Q: What does binary-encounter-Bethe (BEB) theory on Hartree-Fock orbitals with an ωB97M-V threshold give for gaseous SiF3(OCH2CF3) (name: trifluoro(2,2,2-trifluoroethoxy)silane) (remark: not checked against measurements)?
A: The Maxwellian EII rate coefficient at kT_e = 2 eV is 2.4e-17 m³/s, the Maxwellian EII rate coefficient at kT_e = 3 eV is 3.7e-16 m³/s, the Maxwellian EII rate coefficient at kT_e = 5 eV is 4.6e-15 m³/s and the Maxwellian EII rate coefficient at kT_e = 10 eV is 4.2e-14 m³/s.

Task: estimate the binary-encounter-Bethe (BEB) theory on Hartree-Fock orbitals with an ωB97M-V threshold result for gaseous GaMe2 (name: dimethylgallium) (remark: not checked against measurements).
Answer: Maxwellian EII rate coefficient at kT_e = 2 eV 6.7e-16 m³/s, Maxwellian EII rate coefficient at kT_e = 3 eV 3.5e-15 m³/s, Maxwellian EII rate coefficient at kT_e = 5 eV 1.7e-14 m³/s and Maxwellian EII rate coefficient at kT_e = 10 eV 7.4e-14 m³/s

Task: estimate the binary-encounter-Bethe (BEB) theory on Hartree-Fock orbitals with an ωB97M-V threshold result for gaseous Sr(C5Me5)2 (name: bis(pentamethylcyclopentadienyl)strontium) (remark: not checked against measurements).
Answer: Maxwellian EII rate coefficient at kT_e = 2 eV 3.5e-15 m³/s, Maxwellian EII rate coefficient at kT_e = 3 eV 1.8e-14 m³/s, Maxwellian EII rate coefficient at kT_e = 5 eV 8.7e-14 m³/s and Maxwellian EII rate coefficient at kT_e = 10 eV 3.9e-13 m³/s

Q: What does binary-encounter-Bethe (BEB) theory on Hartree-Fock orbitals with an ωB97M-V threshold give for gaseous IrO2H2 (name: dihydridodioxoiridium) (remark: not checked against measurements; its ionization threshold is unsure; Hartree-Fock's electronic state may differ from DFT's)?
A: The Maxwellian EII rate coefficient at kT_e = 2 eV is 9.3e-17 m³/s, the Maxwellian EII rate coefficient at kT_e = 3 eV is 8.7e-16 m³/s, the Maxwellian EII rate coefficient at kT_e = 5 eV is 6.8e-15 m³/s and the Maxwellian EII rate coefficient at kT_e = 10 eV is 4.2e-14 m³/s.

Task: estimate the binary-encounter-Bethe (BEB) theory on Hartree-Fock orbitals with an ωB97M-V threshold result for gaseous WCl5(SH) (name: pentachloro(sulfanyl)tungsten) (remark: not checked against measurements; Hartree-Fock's electronic state may differ from DFT's).
Answer: Maxwellian EII rate coefficient at kT_e = 2 eV 3.6e-16 m³/s, Maxwellian EII rate coefficient at kT_e = 3 eV 3.5e-15 m³/s, Maxwellian EII rate coefficient at kT_e = 5 eV 2.6e-14 m³/s and Maxwellian EII rate coefficient at kT_e = 10 eV 1.5e-13 m³/s

Task: estimate the binary-encounter-Bethe (BEB) theory on Hartree-Fock orbitals with an ωB97M-V threshold result for gaseous Zr(MeCp)Me (name: methyl(methylcyclopentadienyl)zirconium) (remark: not checked against measurements; Hartree-Fock's electronic state may differ from DFT's).
Answer: Maxwellian EII rate coefficient at kT_e = 2 eV 2.5e-15 m³/s, Maxwellian EII rate coefficient at kT_e = 3 eV 1.1e-14 m³/s, Maxwellian EII rate coefficient at kT_e = 5 eV 4.7e-14 m³/s and Maxwellian EII rate coefficient at kT_e = 10 eV 1.9e-13 m³/s

Q: What does binary-encounter-Bethe (BEB) theory on Hartree-Fock orbitals with an ωB97M-V threshold give for gaseous acnac (name: the neutral radical of the 4-methylamino-3-penten-2-onato ligand) (remark: not checked against measurements)?
A: The Maxwellian EII rate coefficient at kT_e = 2 eV is 2.7e-16 m³/s, the Maxwellian EII rate coefficient at kT_e = 3 eV is 2.3e-15 m³/s, the Maxwellian EII rate coefficient at kT_e = 5 eV is 1.7e-14 m³/s and the Maxwellian EII rate coefficient at kT_e = 10 eV is 9.8e-14 m³/s.

Task: estimate the binary-encounter-Bethe (BEB) theory on Hartree-Fock orbitals with an ωB97M-V threshold result for gaseous AlCpCl2 (name: dichloro(cyclopentadienyl)aluminium) (remark: not checked against measurements).
Answer: Maxwellian EII rate coefficient at kT_e = 2 eV 4.5e-16 m³/s, Maxwellian EII rate coefficient at kT_e = 3 eV 3.7e-15 m³/s, Maxwellian EII rate coefficient at kT_e = 5 eV 2.5e-14 m³/s and Maxwellian EII rate coefficient at kT_e = 10 eV 1.3e-13 m³/s

Task: estimate the binary-encounter-Bethe (BEB) theory on Hartree-Fock orbitals with an ωB97M-V threshold result for gaseous Zn(nPr) (name: propylzinc) (remark: not checked against measurements).
Answer: Maxwellian EII rate coefficient at kT_e = 2 eV 8.2e-16 m³/s, Maxwellian EII rate coefficient at kT_e = 3 eV 4.3e-15 m³/s, Maxwellian EII rate coefficient at kT_e = 5 eV 2e-14 m³/s and Maxwellian EII rate coefficient at kT_e = 10 eV 8.9e-14 m³/s

Task: estimate the binary-encounter-Bethe (BEB) theory on Hartree-Fock orbitals with an ωB97M-V threshold result for gaseous SbS2 (name: antimony disulfide) (remark: not checked against measurements; its ionization threshold is unsure).
Answer: Maxwellian EII rate coefficient at kT_e = 2 eV 5.8e-16 m³/s, Maxwellian EII rate coefficient at kT_e = 3 eV 4.2e-15 m³/s, Maxwellian EII rate coefficient at kT_e = 5 eV 2.3e-14 m³/s and Maxwellian EII rate coefficient at kT_e = 10 eV 1e-13 m³/s

Task: estimate the binary-encounter-Bethe (BEB) theory on Hartree-Fock orbitals with an ωB97M-V threshold result for gaseous AsCl2(NEt2) (name: dichloro(diethylamino)arsine) (remark: not checked against measurements).
Answer: Maxwellian EII rate coefficient at kT_e = 2 eV 4.6e-16 m³/s, Maxwellian EII rate coefficient at kT_e = 3 eV 3.9e-15 m³/s, Maxwellian EII rate coefficient at kT_e = 5 eV 2.7e-14 m³/s and Maxwellian EII rate coefficient at kT_e = 10 eV 1.5e-13 m³/s

Task: estimate the binary-encounter-Bethe (BEB) theory on Hartree-Fock orbitals with an ωB97M-V threshold result for gaseous BI (name: boron monoiodide) (remark: not checked against measurements).
Answer: Maxwellian EII rate coefficient at kT_e = 2 eV 3.7e-16 m³/s, Maxwellian EII rate coefficient at kT_e = 3 eV 2.7e-15 m³/s, Maxwellian EII rate coefficient at kT_e = 5 eV 1.5e-14 m³/s and Maxwellian EII rate coefficient at kT_e = 10 eV 6.6e-14 m³/s

Q: What does binary-encounter-Bethe (BEB) theory on Hartree-Fock orbitals with an ωB97M-V threshold give for gaseous AlH3(NMe3) (name: trihydrido(trimethylamine)aluminium) (remark: not checked against measurements)?
A: The Maxwellian EII rate coefficient at kT_e = 2 eV is 4.6e-16 m³/s, the Maxwellian EII rate coefficient at kT_e = 3 eV is 3.5e-15 m³/s, the Maxwellian EII rate coefficient at kT_e = 5 eV is 2.1e-14 m³/s and the Maxwellian EII rate coefficient at kT_e = 10 eV is 1.1e-13 m³/s.

Task: estimate the binary-encounter-Bethe (BEB) theory on Hartree-Fock orbitals with an ωB97M-V threshold result for gaseous CuCp(OH) (name: (cyclopentadienyl)(hydroxo)copper) (remark: not checked against measurements; Hartree-Fock's electronic state may differ from DFT's).
Answer: Maxwellian EII rate coefficient at kT_e = 2 eV 5.3e-16 m³/s, Maxwellian EII rate coefficient at kT_e = 3 eV 3.5e-15 m³/s, Maxwellian EII rate coefficient at kT_e = 5 eV 1.9e-14 m³/s and Maxwellian EII rate coefficient at kT_e = 10 eV 9.6e-14 m³/s

Task: estimate the binary-encounter-Bethe (BEB) theory on Hartree-Fock orbitals with an ωB97M-V threshold result for gaseous GeH2FCl (name: chlorofluorogermane) (remark: not checked against measurements).
Answer: Maxwellian EII rate coefficient at kT_e = 2 eV 8e-17 m³/s, Maxwellian EII rate coefficient at kT_e = 3 eV 9.1e-16 m³/s, Maxwellian EII rate coefficient at kT_e = 5 eV 7.5e-15 m³/s and Maxwellian EII rate coefficient at kT_e = 10 eV 4.5e-14 m³/s

Q: What does binary-encounter-Bethe (BEB) theory on Hartree-Fock orbitals with an ωB97M-V threshold give for gaseous FeCl(CO)4 (name: tetracarbonylchloroiron) (remark: not checked against measurements; Hartree-Fock's electronic state may differ from DFT's)?
A: The Maxwellian EII rate coefficient at kT_e = 2 eV is 2.6e-16 m³/s, the Maxwellian EII rate coefficient at kT_e = 3 eV is 2e-15 m³/s, the Maxwellian EII rate coefficient at kT_e = 5 eV is 1.4e-14 m³/s and the Maxwellian EII rate coefficient at kT_e = 10 eV is 8.1e-14 m³/s.